transition-state theory on optB88-vdW//r²SCAN+rVV10 predicts that the reaction imidazole → N2C3H3* + H* (by N-H scission, opening one of the surface's Si-O bonds) on amorphous SiO2 with 4.1 OH per nm² (1.45 nm² cell, gas at 10 Pa) (remark: r2SCAN+rVV10 missed its lab check on sticking probabilities; one patch of a glass that a learned potential made; the product can fall back, so it assumes a further step that takes 1 s; the slab has a lower form; with estimated vibrations) has a log10 of the site-normalised net rate (s⁻¹) at 150 °C, parallel reactions not considered of -15.5, a log10 of the site-normalised net rate (s⁻¹) at 250 °C, parallel reactions not considered of -12.8, a log10 of the site-normalised net rate (s⁻¹) at 350 °C, parallel reactions not considered of -12.6 and a log10 of the site-normalised net rate (s⁻¹) at 450 °C, parallel reactions not considered of -12.9.
transition-state theory on ωB97M-V//r²SCAN+rVV10 predicts that the reaction O-H* + Ru(EtCp)2 → O-Ru(EtCp)* + EtCpH (Ru(EtCp)2 = bis(ethylcyclopentadienyl)ruthenium) at a full inhibitor layer of 3-hexyne (bound by hexyne + H* → C6H11*; 2.5 per nm²) on a-HfO$_{2}$ (6.7 OH/nm²) (surface cell area 1.19 nm², p = 10 Pa) (remark: not checked against measurements; from a constrained structure, not a true saddle; one patch of a glass that a learned potential made; with estimated vibrations) has a log10 of the site-normalised net rate (s⁻¹) at 150 °C, parallel reactions not considered of -25.6, a log10 of the site-normalised net rate (s⁻¹) at 250 °C, parallel reactions not considered of -21.1 and a log10 of the site-normalised net rate (s⁻¹) at 350 °C, parallel reactions not considered of -18.0.
transition-state theory on rev-vdW-DF2//r²SCAN+rVV10 predicts that the reaction Mo(NtBu)2(NMe2)2 → Mo(NtBu)(NMe2)2* + NtBu* (Mo(NtBu)2(NMe2)2 = bis(tert-butylimido)bis(dimethylamido)molybdenum) at a full inhibitor layer of aniline (bound by aniline → C6H6N* + ½ H2; 2.6 per nm²), less one molecule per cell, on bare Mo(110) surface (surface cell area 1.54 nm², p = 10 Pa) (remark: not checked against measurements; the product can fall back, so it assumes a further step that takes 1 s; with estimated vibrations) has a log10 of the site-normalised net rate (s⁻¹) at 150 °C, parallel reactions not considered of -28.0, a log10 of the site-normalised net rate (s⁻¹) at 250 °C, parallel reactions not considered of -26.4 and a log10 of the site-normalised net rate (s⁻¹) at 350 °C, parallel reactions not considered of -25.2.
transition-state theory on ωB97M-V//r²SCAN+rVV10 gives the reaction [C4H10O3P]H* + MoO2Cl2 → [C4H10O3P]MoO2Cl* + HCl at a full inhibitor layer of butylphosphonic acid (bound by BuPO3H2 + OH* → PC4H10O3* + H2O; 4.5 per nm²) on hydroxylated monoclinic ZrO$_{2}$($\bar{1}$11) with 4.5 bridging OH nm⁻² (surface cell area 1.33 nm², p = 10 Pa) (remark: not checked against measurements; a chelated product may be lower; an unconfirmed saddle; the reference layer relaxed to a lower form; the separated products may be too high; with estimated vibrations) a log10 of the site-normalised net rate (s⁻¹) at 250 °C, parallel reactions not considered of -2.3, a log10 of the site-normalised net rate (s⁻¹) at 400 °C, parallel reactions not considered of -1.8 and a log10 of the site-normalised net rate (s⁻¹) at 550 °C, parallel reactions not considered of -1.5.
transition-state theory on optB88-vdW//r²SCAN+rVV10 predicts that the reaction NH2* + Hacac → acac* + NH3 (Hacac = acetylacetone (enol)) on a-Si$_{3}$N$_{4}$ with an areal density of 4.3 per nm² for NH$_{2}$ and 4.3 per nm² for NH (surface cell area 1.16 nm², p = 10 Pa) (remark: r2SCAN+rVV10 missed its lab check on sticking probabilities; a higher saddle may lie on the way; an upper limit; its edge-sharing tetrahedra may be unusually reactive; one patch of a glass that a learned potential made; the slab has a lower form) has a log10 of the site-normalised net rate (s⁻¹) at 150 °C, parallel reactions not considered of -2.7, a log10 of the site-normalised net rate (s⁻¹) at 250 °C, parallel reactions not considered of -2.5, a log10 of the site-normalised net rate (s⁻¹) at 350 °C, parallel reactions not considered of -2.4 and a log10 of the site-normalised net rate (s⁻¹) at 450 °C, parallel reactions not considered of -2.2.
transition-state theory on optB88-vdW//r²SCAN+rVV10 predicts that the reaction HfCl4 → HfCl3* + Cl* at a full inhibitor layer of HCOOH (bound by HCOOH → CHO2* + ½ H2; 7.4 per nm²) on bare W(110) surface (surface cell area 1.48 nm², p = 10 Pa) (remark: not checked against measurements; the inhibitors move aside, over an unknown barrier; the product can fall back, so it assumes a further step that takes 1 s; with estimated vibrations) has a log10 of the site-normalised net rate (s⁻¹) at 150 °C, parallel reactions not considered of -7.0, a log10 of the site-normalised net rate (s⁻¹) at 250 °C, parallel reactions not considered of -5.7 and a log10 of the site-normalised net rate (s⁻¹) at 350 °C, parallel reactions not considered of -6.5.
transition-state theory on r²SCAN+rVV10 predicts that the reaction C2H3O2* + NH3 → AcOH + NH2* at a full inhibitor layer of acetic acid (bound by AcOH → C2H3O2* + ½ H2; 6.7 per nm²) on bare Cu(111) surface (surface cell area 1.48 nm², p = 10 Pa) (remark: this method missed its lab check on layers' densities and losses; includes a rearrangement of the surface; other bonds change too) has a log10 of the site-normalised net rate (s⁻¹) at 150 °C, parallel reactions not considered of -4.9, a log10 of the site-normalised net rate (s⁻¹) at 250 °C, parallel reactions not considered of -3.1, a log10 of the site-normalised net rate (s⁻¹) at 350 °C, parallel reactions not considered of -2.2 and a log10 of the site-normalised net rate (s⁻¹) at 450 °C, parallel reactions not considered of -1.8.
transition-state theory on r²SCAN+rVV10 predicts that the reaction APTES → Si(OEt)2(C3H8N)* + OEt* (APTES = (3-aminopropyl)triethoxysilane) on bare TiN(100) (1.16 nm² cell, gas at 10 Pa) (remark: this method missed its lab check on sticking probabilities; crowded by its periodic images; the product can fall back, so it assumes a further step that takes 1 s; the product is barely a minimum) has a log10 of the site-normalised net rate (s⁻¹) at 150 °C, parallel reactions not considered of -7.6, a log10 of the site-normalised net rate (s⁻¹) at 250 °C, parallel reactions not considered of -5.7, a log10 of the site-normalised net rate (s⁻¹) at 350 °C, parallel reactions not considered of -4.4 and a log10 of the site-normalised net rate (s⁻¹) at 450 °C, parallel reactions not considered of -3.4.
transition-state theory on rev-vdW-DF2//r²SCAN+rVV10 gives the reaction Ru(dmbd)(CO)3 → C9H9O3Ru* + H* (by C-H scission; Ru(dmbd)(CO)3 = tricarbonyl(2,3-dimethylbutadiene)ruthenium) at a full inhibitor layer of butanal (bound by butanal → C4H7O* + ½ H2; 3.8 per nm²), less one molecule per cell, on bare Ru(0001) surface (surface cell area 1.57 nm², p = 10 Pa) (remark: not checked against measurements; assumes that the H is carried off; with estimated vibrations) a log10 of the site-normalised net rate (s⁻¹) at 150 °C, parallel reactions not considered of -5.1, a log10 of the site-normalised net rate (s⁻¹) at 250 °C, parallel reactions not considered of -4.7 and a log10 of the site-normalised net rate (s⁻¹) at 350 °C, parallel reactions not considered of -4.3.
transition-state theory on optB88-vdW//r²SCAN+rVV10 gives the reaction MoCl5 → MoCl4* + Cl* at a full inhibitor layer of aniline (bound by aniline + OH* → C6H6N* + H2O; 3.6 per nm²) on native oxide of Co metal (wurtzite CoO(0001) model, 5.7 bridging OH groups per nm²) (surface cell area 1.40 nm², p = 10 Pa) (remark: not checked against measurements; from a constrained structure, not a true saddle; its electronic state is in doubt; other bonds change too; the adsorbed precursor is ionized, so this holds only at about one per cell; the product can fall back, so it assumes a further step that takes 1 s; the rate leaves out the wait in a deeper state, so may be far too fast; the top may be a constrained point on the way into the layer; this method nearly closes the oxide's gap; with estimated vibrations) a log10 of the site-normalised net rate (s⁻¹) at 250 °C, parallel reactions not considered of 4.1, a log10 of the site-normalised net rate (s⁻¹) at 400 °C, parallel reactions not considered of 4.0 and a log10 of the site-normalised net rate (s⁻¹) at 550 °C, parallel reactions not considered of 2.2.
transition-state theory on optB88-vdW//r²SCAN+rVV10 gives the reaction MoCl5 → MoCl4* + Cl* at a full inhibitor layer of butylphosphonic acid (bound by BuPO3H2 + OH* → PC4H10O3* + H2O; 3.4 per nm²), less one molecule per cell, on a-TiO$_{2}$ (4.1 OH/nm²) (surface cell area 1.46 nm², p = 10 Pa) (remark: not checked against measurements; from a constrained structure, not a true saddle; one patch of a glass that a learned potential made; the product can fall back, so it assumes a further step that takes 1 s; the reference layer relaxed to a lower form; with estimated vibrations) a log10 of the site-normalised net rate (s⁻¹) at 250 °C, parallel reactions not considered of -7.2, a log10 of the site-normalised net rate (s⁻¹) at 400 °C, parallel reactions not considered of -8.8 and a log10 of the site-normalised net rate (s⁻¹) at 550 °C, parallel reactions not considered of -9.7.
transition-state theory on r²SCAN+rVV10 predicts that the reaction O-H* + Mo(PhEt)2 → O-Mo(PhEt)(PhEt·H)* (Mo(PhEt)2 = bis(ethylbenzene)molybdenum) at a full inhibitor layer of aniline (bound by aniline + OH* → C6H6N* + H2O; 4.5 per nm²), less one molecule per cell, on a-Al$_{2}$O$_{3}$ (7.2 OH/nm²) (surface cell area 1.11 nm², p = 10 Pa) (remark: not checked against measurements; from a constrained structure, not a true saddle; one patch of a glass that a learned potential made; the final products' energy is unknown; the slab has a lower form; with estimated vibrations) has a log10 of the site-normalised net rate (s⁻¹) at 150 °C, parallel reactions not considered of -74.3, a log10 of the site-normalised net rate (s⁻¹) at 250 °C, parallel reactions not considered of -60.6 and a log10 of the site-normalised net rate (s⁻¹) at 350 °C, parallel reactions not considered of -51.2.
transition-state theory on rev-vdW-DF2//r²SCAN+rVV10 gives the reaction Si-H* + PH3 → Si-PH2* + H2 on H-terminated Si(110) (one H per top-layer Si atom) (surface cell area 1.25 nm², p = 10 Pa) (remark: this method missed its lab check on sticking probabilities; with estimated vibrations) a log10 of the site-normalised net rate (s⁻¹) at 150 °C, parallel reactions not considered of -20.6, a log10 of the site-normalised net rate (s⁻¹) at 250 °C, parallel reactions not considered of -16.3, a log10 of the site-normalised net rate (s⁻¹) at 350 °C, parallel reactions not considered of -13.3 and a log10 of the site-normalised net rate (s⁻¹) at 450 °C, parallel reactions not considered of -11.2.